EuIrSi3 (I4mm, tetragonal) was studied in r²SCAN, where its phonon cut-off frequency ν_max equals 437 cm-1, its average phonon frequency ⟨ω⟩ equals 214 cm-1, its Debye temp. (from avg. phonon frequency) equals 410 K, its largest gap in the phonon spectrum equals 45 cm-1, its zero-point vibrational energy equals 39.8 meV/atom and its cv at 298 K equals 0.262 J g⁻¹ K⁻¹. Within r²SCAN, DyCoIn5 (P4/mmm, tetragonal) is found to have a phonon cut-off frequency ν_max of 205 cm-1, an average phonon frequency ⟨ω⟩ of 117 cm-1, a Debye temp. (from avg. phonon frequency) of 225 K, a largest gap in the phonon spectrum of 0 cm-1, a zero-point vibrational energy of 21.8 meV/atom and a cv at 298 K of 0.213 J g⁻¹ K⁻¹. Within r²SCAN, Na2HPO3 (P2_1/c, monoclinic) is found to have a phonon cut-off frequency ν_max of 2436 cm-1, an average phonon frequency ⟨ω⟩ of 540 cm-1, a Debye temp. (from avg. phonon frequency) of 1036 K, a largest gap in the phonon spectrum of 1246 cm-1, a zero-point vibrational energy of 100.5 meV/atom and a cv at 298 K of 0.917 J g⁻¹ K⁻¹. Sr3SiO5 (P4/ncc, tetragonal) was studied in r²SCAN, where its phonon cut-off frequency ν_max equals 994 cm-1, its average phonon frequency ⟨ω⟩ equals 340 cm-1, its Debye temp. (from avg. phonon frequency) equals 652 K, its largest gap in the phonon spectrum equals 304 cm-1, its zero-point vibrational energy equals 63.2 meV/atom and its cv at 298 K equals 0.473 J g⁻¹ K⁻¹. Within r2SCAN+rVV10, ordered Hg0.5Cd0.5Te (P-4m2, tetragonal) is found to have a phonon cut-off frequency ν_max of 157 cm-1, a frequency of the highest longitudinal optical (LO) mode at the Γ point of 156 cm-1, an average phonon frequency ⟨ω⟩ of 92 cm-1, a Debye temp. (from avg. phonon frequency) of 177 K, a largest gap in the phonon spectrum of 12 cm-1 and a zero-point vibrational energy of 17.2 meV/atom. Within r2SCAN+rVV10, SrCaZnSbAs (Cmc2_1, orthorhombic) is found to have a phonon cut-off frequency ν_max of 255 cm-1, an average phonon frequency ⟨ω⟩ of 134 cm-1, a Debye temp. (from avg. phonon frequency) of 257 K, a largest gap in the phonon spectrum of 0 cm-1, a zero-point vibrational energy of 24.9 meV/atom and a cv at 298 K of 0.308 J g⁻¹ K⁻¹. Within r²SCAN, SbBO4 (I4_1/amd, tetragonal) is found to have a phonon cut-off frequency ν_max of 1150 cm-1, a frequency of the highest longitudinal optical (LO) mode at the Γ point of 1148 cm-1, an average phonon frequency ⟨ω⟩ of 534 cm-1, a Debye temp. (from avg. phonon frequency) of 1025 K, a largest gap in the phonon spectrum of 66 cm-1 and a zero-point vibrational energy of 99.4 meV/atom. Sr2CuO2F2 (I4/mmm, tetragonal) was studied in r²SCAN (remark: may be too low, without LO-TO splitting), where its phonon cut-off frequency ν_max equals 492 cm-1. Within r2SCAN+rVV10, Ba2GeSe4 (P21/m) is found to have a phonon cut-off frequency ν_max of 303 cm-1, a frequency of the highest longitudinal optical (LO) mode at the Γ point of 303 cm-1, an average phonon frequency ⟨ω⟩ of 123 cm-1, a Debye temp. (from avg. phonon frequency) of 236 K, a largest gap in the phonon spectrum of 54 cm-1 and a zero-point vibrational energy of 22.9 meV/atom. Within r2SCAN+U, CuNi2(PO4)2 (P2_1/c, monoclinic) is found to have a phonon cut-off frequency ν_max of 1162 cm-1, an average phonon frequency ⟨ω⟩ of 474 cm-1, a Debye temp. (from avg. phonon frequency) of 909 K, a largest gap in the phonon spectrum of 273 cm-1, a zero-point vibrational energy of 88.1 meV/atom and a cv at 298 K of 0.581 J g⁻¹ K⁻¹. Within r2SCAN+rVV10, Ag2In2Se3S (C2, monoclinic) is found to have a phonon cut-off frequency ν_max of 330 cm-1, a frequency of the highest longitudinal optical (LO) mode at the Γ point of 330 cm-1, an average phonon frequency ⟨ω⟩ of 135 cm-1, a Debye temp. (from avg. phonon frequency) of 259 K, a largest gap in the phonon spectrum of 61 cm-1 and a zero-point vibrational energy of 25.1 meV/atom. Hf2CN (R-3m, rhombohedral) was studied in r²SCAN, where its phonon cut-off frequency ν_max equals 674 cm-1, its average phonon frequency ⟨ω⟩ equals 343 cm-1, its Debye temp. (from avg. phonon frequency) equals 658 K, its largest gap in the phonon spectrum equals 211 cm-1, its zero-point vibrational energy equals 63.8 meV/atom and its cv at 298 K equals 0.201 J g⁻¹ K⁻¹. Within r2SCAN+U, Sc2AlVO6 (R3) is found to have a phonon cut-off frequency ν_max of 739 cm-1, a frequency of the highest longitudinal optical (LO) mode at the Γ point of 739 cm-1, an average phonon frequency ⟨ω⟩ of 395 cm-1, a Debye temp. (from avg. phonon frequency) of 758 K, a largest gap in the phonon spectrum of 16 cm-1 and a zero-point vibrational energy of 73.5 meV/atom. Within r2SCAN+rVV10, Na3Tl3CaI8 (R-3m, rhombohedral) is found to have a phonon cut-off frequency ν_max of 195 cm-1, a frequency of the highest longitudinal optical (LO) mode at the Γ point of 195 cm-1, an average phonon frequency ⟨ω⟩ of 78 cm-1, a Debye temp. (from avg. phonon frequency) of 149 K, a largest gap in the phonon spectrum of 26 cm-1 and a zero-point vibrational energy of 14.4 meV/atom. Within r²SCAN, CuMg(SeO3)2 (C2/m, monoclinic) is found to have a phonon cut-off frequency ν_max of 954 cm-1, a frequency of the highest longitudinal optical (LO) mode at the Γ point of 954 cm-1, an average phonon frequency ⟨ω⟩ of 369 cm-1, a Debye temp. (from avg. phonon frequency) of 708 K, a largest gap in the phonon spectrum of 138 cm-1 and a zero-point vibrational energy of 68.7 meV/atom. Ba2RhO3F (P4/nmm) was studied in r²SCAN (remark: may be too low, without LO-TO splitting), where its phonon cut-off frequency ν_max equals 610 cm-1. Within r²SCAN, chalcopyrite-type ZnGeP2 is found to have a phonon cut-off frequency ν_max of 401 cm-1, a frequency of the highest longitudinal optical (LO) mode at the Γ point of 401 cm-1, an average phonon frequency ⟨ω⟩ of 246 cm-1, a Debye temp. (from avg. phonon frequency) of 471 K, a largest gap in the phonon spectrum of 62 cm-1 and a zero-point vibrational energy of 45.7 meV/atom. When it is measured, the Debye temperature is 420 K (chalcopyrite). Within r²SCAN, SnIrS (P21/c) is found to have a phonon cut-off frequency ν_max of 327 cm-1, an average phonon frequency ⟨ω⟩ of 191 cm-1, a Debye temp. (from avg. phonon frequency) of 367 K, a largest gap in the phonon spectrum of 21 cm-1, a zero-point vibrational energy of 35.6 meV/atom and a cv at 298 K of 0.201 J g⁻¹ K⁻¹. Within r2SCAN+rVV10, Mg2Te3 (C2/c, monoclinic) is found to have a phonon cut-off frequency ν_max of 292 cm-1, a frequency of the highest longitudinal optical (LO) mode at the Γ point of 281 cm-1, an average phonon frequency ⟨ω⟩ of 134 cm-1, a Debye temp. (from avg. phonon frequency) of 256 K, a largest gap in the phonon spectrum of 21 cm-1 and a zero-point vibrational energy of 24.8 meV/atom. FeTaMoO6 (P42nm) was studied in r2SCAN+U, where its phonon cut-off frequency ν_max equals 862 cm-1, its average phonon frequency ⟨ω⟩ equals 360 cm-1, its Debye temp. (from avg. phonon frequency) equals 691 K, its largest gap in the phonon spectrum equals 27 cm-1, its zero-point vibrational energy equals 67.0 meV/atom and its cv at 298 K equals 0.400 J g⁻¹ K⁻¹. Within r2SCAN+rVV10, half-Heusler CaAuBi (remark: may be too low, without LO-TO splitting) is found to have a phonon cut-off frequency ν_max of 204 cm-1. Within r²SCAN, olivine-type LiLuSiO4 is found to have a phonon cut-off frequency ν_max of 1077 cm-1, a frequency of the highest longitudinal optical (LO) mode at the Γ point of 1077 cm-1, an average phonon frequency ⟨ω⟩ of 420 cm-1, a Debye temp. (from avg. phonon frequency) of 805 K, a largest gap in the phonon spectrum of 171 cm-1 and a zero-point vibrational energy of 78.0 meV/atom. Within r2SCAN+rVV10, Sr5Si2P6 (Pbam) is found to have a phonon cut-off frequency ν_max of 463 cm-1, a frequency of the highest longitudinal optical (LO) mode at the Γ point of 463 cm-1, an average phonon frequency ⟨ω⟩ of 204 cm-1, a Debye temp. (from avg. phonon frequency) of 391 K, a largest gap in the phonon spectrum of 28 cm-1 and a zero-point vibrational energy of 37.9 meV/atom. Y2CrVO8 (F222) was studied in r2SCAN+U, where its phonon cut-off frequency ν_max equals 954 cm-1, its frequency of the highest longitudinal optical (LO) mode at the Γ point equals 936 cm-1, its average phonon frequency ⟨ω⟩ equals 385 cm-1, its Debye temp. (from avg. phonon frequency) equals 739 K, its largest gap in the phonon spectrum equals 241 cm-1 and its zero-point vibrational energy equals 71.7 meV/atom. Within r²SCAN, MgV2O6 (C2/m) is found to have a phonon cut-off frequency ν_max of 1066 cm-1, a frequency of the highest longitudinal optical (LO) mode at the Γ point of 1066 cm-1, an average phonon frequency ⟨ω⟩ of 415 cm-1, a Debye temp. (from avg. phonon frequency) of 795 K, a largest gap in the phonon spectrum of 20 cm-1 and a zero-point vibrational energy of 77.1 meV/atom. NaCuC2 (P4/mmm, tetragonal) was studied in r²SCAN, where its phonon cut-off frequency ν_max equals 1998 cm-1, its average phonon frequency ⟨ω⟩ equals 400 cm-1, its Debye temp. (from avg. phonon frequency) equals 767 K, its largest gap in the phonon spectrum equals 1309 cm-1, its zero-point vibrational energy equals 74.4 meV/atom and its cv at 298 K equals 0.706 J g⁻¹ K⁻¹. Within r²SCAN, Sr3Al4O9 (P-1, triclinic) is found to have a phonon cut-off frequency ν_max of 909 cm-1, a frequency of the highest longitudinal optical (LO) mode at the Γ point of 909 cm-1, an average phonon frequency ⟨ω⟩ of 404 cm-1, a Debye temp. (from avg. phonon frequency) of 775 K, a largest gap in the phonon spectrum of 37 cm-1 and a zero-point vibrational energy of 75.1 meV/atom. Within r2SCAN+rVV10, HgTe (F-43m, cubic) (remark: may be too low, without LO-TO splitting) is found to have a phonon cut-off frequency ν_max of 144 cm-1. Gd3OsO7 (Amm2, orthorhombic) was studied in r²SCAN, where its phonon cut-off frequency ν_max equals 843 cm-1, its average phonon frequency ⟨ω⟩ equals 315 cm-1, its Debye temp. (from avg. phonon frequency) equals 604 K, its largest gap in the phonon spectrum equals 0 cm-1, its zero-point vibrational energy equals 58.6 meV/atom and its cv at 298 K equals 0.284 J g⁻¹ K⁻¹. ZnAl2Se2S2 (C2, monoclinic) was studied in r²SCAN, where its phonon cut-off frequency ν_max equals 469 cm-1, its frequency of the highest longitudinal optical (LO) mode at the Γ point equals 469 cm-1, its average phonon frequency ⟨ω⟩ equals 231 cm-1, its Debye temp. (from avg. phonon frequency) equals 444 K, its largest gap in the phonon spectrum equals 28 cm-1 and its zero-point vibrational energy equals 43.0 meV/atom. Within r2SCAN+U+rVV10, MnMoO4 (I-4, tetragonal) is found to have a phonon cut-off frequency ν_max of 973 cm-1. Within r²SCAN, CsSbF6 (R-3, rhombohedral) is found to have a phonon cut-off frequency ν_max of 674 cm-1, a frequency of the highest longitudinal optical (LO) mode at the Γ point of 674 cm-1, an average phonon frequency ⟨ω⟩ of 266 cm-1, a Debye temp. (from avg. phonon frequency) of 511 K, a largest gap in the phonon spectrum of 245 cm-1 and a zero-point vibrational energy of 49.5 meV/atom.